Calculations on perovskite-phase BaZrO$_{3}$ (stress-free, space group I4/mcm) with r2SCAN+rVV10 (remark: not checked against measurements; its symmetry isn't settled) yield a VBM O fraction of 0.99, a Zr weight at the conduction band minimum (CBM) of 0.89 and a Ba weight at the conduction band minimum (CBM) of 0.07.
Calculations on an O atom (bonded to 1 In, 1 Ga and 1 Zn; 2.96 Å from the defect) at interstitial H (charge +1; as a hydroxyl; nearest metals Zn at 2.4 Å, In at 2.6 Å, In at 2.7 Å, In at 2.8 Å and In at 2.8 Å) in amorphous InGaZnO$_{4}$ quenched at 3 K/ps with r2SCAN meta-GGA (remark: not checked against measurements; a learned potential made the glass; without the cell's charged background, about 0.2 eV higher per unit of positive charge; with the core hole its sign may differ) yield an initial-state O 1s core-level binding energy shift relative to the O average in the defect-free film of -0.22 eV and an initial-state O 1s core-level shift (CLS) from the same atom's binding energy in the pristine structure of -0.18 eV.
With rev-vdW-DF2, we obtain for the reaction Al(CH3)2Br* → Al(CH3)2* + Br* on Al-terminated γ-TiAl(110) (remark: this method puts whole depositions too far uphill) a Δ$_{r}$E for separately adsorbed species of 0.31 eV.
Calculations on As hopping between interstitial positions in α-Al$_{2}$O$_{3}$ [R$\bar{3}$c] (path: the lowest for long-range travel, charge -1) with r2SCAN meta-GGA (remark: not checked against measurements) yield a minimum eigenvalue of ΔP$_{ij}$ = P$_{ij}$(saddle) − ⟨P$_{ij}$(ground state)⟩, averaged over orientations, P being the elastic dipole tensor (positive for expansion) of 0.1 eV, an intermediate principal value of the saddle-point elastic dipole tensor relative to the orientation-averaged ground state (positive = expansive) of 5.6 eV and a maximum eigenvalue of the elastic dipole difference P$_{saddle}$ − ⟨P$_{gs}$⟩, with ⟨ ⟩ the average over orientations (positive = expansive) of 23.9 eV.
Calculations on aluminum- and vanadium-doped TiO$_{2}$ anatase (1 Al and 1 V in place of titanium in 8 formula units) (lowest arrangement found, stress-free, space group P-42m, the ideal anatase cell's axes a ≤ b, single domain at 0 K and fixed strain) with DFT-LDA (remark: the same calculation in r2SCAN+rVV10 missed its lab check; functionals disagree on whether it's polar) yield an average static dielectric constant of 58.4, a static dielectric constant along a of 71.6, a static dielectric constant along b of 71.6 and a static relative permittivity along the c axis of 31.8.
With r2SCAN meta-GGA, we obtain for cleavage fracture on (311) planes in Al [Fm$\bar{3}$m] (cut between atomic planes 1.20 Å apart) (remark: not checked against measurements) a work of cleavage into two relaxed (1×1) surfaces of 2.26 J m-2, an unrelaxed cleavage energy (total for both faces) of 2.30 J m-2, a critical cleavage stress σ$_{c}$ for rigid separation of 14.8 GPa, a crack opening at the maximum of the traction–separation curve of 0.6 Å and a rigid decohesion energy per bond crossing the cleavage plane of 0.27 eV.
With rev-vdW-DF2, we obtain for the band of the C-H stretch of CH bonded to two C and Ru (the higher in wavenumber of 2 such; 3 modes per cell) at the reacting site after the step aniline → NHPh* + H* (aniline dissociates at a bond to H) on bare Ru(0001) (1.0 nm² cell) (remark: not checked against measurements; the product may have lower forms) an out-of-plane IR intensity per cell of 0.8 km/mol.
Calculations on V$_{O}$ in rutile SnO$_{2}$ [P4$_{2}$/mnm] (in its lowest form at each charge) with HSE06 hybrid DFT (remark: not checked against measurements) yield a change in defect formation energy at -1.5% volumetric strain under hydrostatic deformation, charge state 0 of 4 meV, a change in defect formation energy at +1.5% volumetric strain under hydrostatic deformation, charge state 0 of -34 meV, a change in defect formation energy at -2% biaxial strain in the (001) plane for charge state 0 of -55 meV, a change in defect formation energy at +2% biaxial strain in the (001) plane for charge state 0 of -165 meV, a change in defect formation energy at -1% strain under uniaxial stress along [100], charge state 0 of 4 meV and a change in defect formation energy at +1% strain under uniaxial stress along [100], charge state 0 of -9 meV.
Calculations on SiO$_{2}$ (10$\bar{1}$1) [P3$_{1}$21] (α-quartz structure, 16.7 Å slab, relaxed in the 1×1 cell, a corrugated cut whose sides interlock by 0.76 Å, with O outermost on both sides, for the Si atom 0.94 Å below the outermost atom) with r2SCAN meta-GGA (remark: the slab may have begun to change phase, so it may depend on the thickness; the indices depend on the axes' setting, which may be turned 180° about c from the usual one) yield an outward relaxation relative to the bulk-terminated position of -0.40 Å, a lateral displacement relative to the bulk-terminated position of 0.27 Å, a partial charge from Bader analysis of 3.23 e and a closest Si-O contact of 1.614 Å.
With harmonic transition-state theory on RPBE//rev-vdW-DF2, we obtain for SiClI$_{2}$* → SiI$_{2}$* + Cl* on the Si-terminated TaSi$_{2}$(10$\bar{1}$2) surface a log10 of the rate constant of the forward reaction in s⁻¹ at 200 °C of 8.9, a log10 of the rate constant of the forward reaction in s⁻¹ at 300 °C of 9.5, a log10 of the rate constant of the forward reaction in s⁻¹ at 400 °C of 10.0 and a base-10 logarithm of the per-site reverse rate constant in s⁻¹ at 300 °C and unit coverages of 8.7.
Calculations on the gas-phase dissociative ionization e⁻ + PCl2(NHMe) → PCl2 + NHMe⁺ (rearranged) + 2 e⁻ with ωB97M-V//ωB97X-D3(BJ) (remark: not checked against measurements) yield a thermochemical threshold E$_{th}$(0 K) of 9.30 eV.
Calculations on a Si atom (bonded to 4 O at 1.58 to 1.75 Å; 2.3 Å from the defect's centre; 2.5 Å into the amorphous SiO2 from the interface) at interstitial H (charge +1; 1.2 Å into the amorphous SiO2 from the interface) in a stack of SiO2 on Si(111) with r2SCAN ΔSCF on HSE06 geometries (remark: atoms' shifts narrowly missed their lab check; one small model of the interface; a lower structure may be missing; the frozen core made Si's shifts 12% too large in test molecules) yield a Si 2p binding energy shift with respect to the same atom without the defect of 1.47 eV.
With scalar-relativistic PBE0, we obtain for a single gas-phase pair of neutral Mg and Te atoms (lowest electronic state found, head-on collision, by centre-of-mass energy) (remark: not checked against measurements; the basis may hold a barely bound electron too tightly) a distance of closest approach at 3000 eV of 0.3569 Å.
Calculations on wz-ZnO with a cation-site Mg concentration of 41.7% (stress-free, one quasi-random Zn28Mg20O48 cell, single domain) with r2SCAN+rVV10 yield a clamped-ion piezoelectric stress constant e33 of -0.44 C/m2, an ion-relaxation contribution to e33 of 1.93 C/m2 and a clamped-ion elastic stiffness constant c33 of 288 GPa.
With PBE0-D3(BJ)/SMD//B3LYP-D4, we obtain for Si–O bond cleavage in SiF$_{3}$-OSi(OSiH$_{3}$)$_{3}$ (a cluster model of SiO$_{2}$) by H$_{3}$PO$_{4}$ in aqueous solution (3 further explicit waters, etchant at 1 mol/L, associative path) (remark: this method missed its lab check; the change with temperature is unreliable) a per-bond log10 TST rate (rate in s⁻¹) for 1 M etchant at T = 80 °C of 3.8 and a per-bond log10 TST rate (rate in s⁻¹) for 1 M etchant at T = 160 °C of 3.4.
With r2SCAN meta-GGA, we obtain for V_O near the interfaces of a Hf$_{0.5}$Zr$_{0.5}$O$_{2}$/SiO$_{2}$ bilayer on Si(001) (0.1 Å into the amorphous Hf0.5Zr0.5O2 from interface 2, the first interface of SiO2 with Hf0.5Zr0.5O2, total charge +1, reaction: H in the O vacancy → the vacancy + H on a nearby anion) (remark: one path at one site in one model; the products have a lower arrangement; not checked against measurements) a reverse barrier of 0.47 eV and a reaction energy of 1.40 eV.